Formula & Symmetry & Method & Remark & net spin moment [Bohr magnetons per atom] \\
\hline
Sr4Hf3O10 & I4/mmm & r2SCAN & - & 0.00 \\
scandium bismuth sulfide (Sc2BiS) & R-3m & r2SCAN+rVV10 & - & 0.00 \\
yttrium titanium oxide (Y2Ti3O9) & Pmc2_1 & r2SCAN & - & 0.00 \\
Sr4Al6O12Se & I-43m & HSE06 & - & 0.00 \\
monoclinic Y2O3 & C2/m & HSE06 & - & 0.00 \\
copper cadmium aluminum telluride (CuCdAlTe3) & I-42d & r2SCAN & - & 0.00 \\
AgMg15Si16O48 & Cmm2 & r2SCAN & the magnetic order is undecided & 0.01 \\
Sr3CdO & P4/mmm & r2SCAN & - & 0.00 \\
Lu15BiZr16O56 & C2 & r2SCAN & - & 0.00 \\
Mg9Sn5 & P63/m & r2SCAN & - & 0.00 \\
Hf7Zr(CN2)4N8 & P3m1 & r2SCANh & - & 0.00 \\
nickel boride (Ni2B) & I4/mcm & r2SCAN+rVV10 & - & 0.00 \\
Mg2ZnSeS2 & Cmc2_1 & r2SCAN+rVV10 & - & 0.00 \\
Ba3GaN3 & P63/m & r2SCAN & - & 0.00 \\
La4Ti3O12 & R-3 & PBEsol & - & 0.00 \\
Zn2Sn2Sb3P & C2 & r2SCAN & - & 0.00 \\